1. face-centered cubic Pb(100) on top of cubic CuCl(110), lattice match 2: r2SCAN+rVV10 (remark: this method failed a lab check: work of separation) W_sep 0.407 J/m2
2. hexagonal MgTe(11-20) on top of cubic GaP(100): r2SCAN+rVV10 W_sep 0.940 J/m2, shortest nearest-neighbor distance across the interface 2.55 angstrom, dipole potential step across the interface 0.329 eV
3. hexagonal BaAgP(11-20) on top of cubic BaF2(111), lattice match 2: r2SCAN+rVV10 W_sep 0.662 J/m2, shortest nearest-neighbor distance across the interface 2.34 angstrom, dipole potential step across the interface 0.266 eV
4. monoclinic TaAs2(100) on top of cubic SrTiO3(110): r2SCAN+rVV10 (remark: this method failed a lab check: work of separation) W_sep 1.19 J/m2
5. B1 NdSb(100) on top of B1 MgO(100): r2SCAN+rVV10 (remark: this method failed a lab check: work of separation) W_sep 0.506 J/m2
6. orthorhombic Ag3Sn(001) on top of hexagonal BaAg5(10-10): r2SCAN+rVV10 W_sep 1.75 J/m2, shortest nearest-neighbor distance across the interface 2.80 angstrom, contact potential difference (CPD) 0.337 eV
7. cubic Rb2Se(110) on top of tetragonal AlInP2(112) [zincblende (110)], lattice match 4: r2SCAN+rVV10 W_sep 0.585 J/m2, shortest nearest-neighbor distance across the interface 2.37 angstrom, dipole potential step across the interface -2.46 eV
8. hexagonal close-packed Lu(10-10) on top of cubic SrTiO3(100): r2SCAN+rVV10 (remark: this method failed a lab check: work of separation) W_sep 3.04 J/m2
9. MgCu2-type YNi2(110) on top of orthorhombic ScAlO3(100): r2SCAN+rVV10 (remark: this method failed a lab check: work of separation) W_sep 2.29 J/m2
10. orthorhombic V6Si5(110) on top of scheelite HfGeO4(103): r2SCAN+rVV10 (remark: this method failed a lab check: work of separation) W_sep 2.41 J/m2
11. cubic YSb(100) on top of cubic Y3Al5O12(100): r2SCAN+rVV10 (remark: this method failed a lab check: work of separation) W_sep 1.08 J/m2
12. cubic NiAl(110) on top of full-Heusler Co2FeAl(110): r2SCAN+rVV10 W_sep 4.65 J/m2, shortest nearest-neighbor distance across the interface 2.42 angstrom, contact potential difference (CPD) -0.00774 eV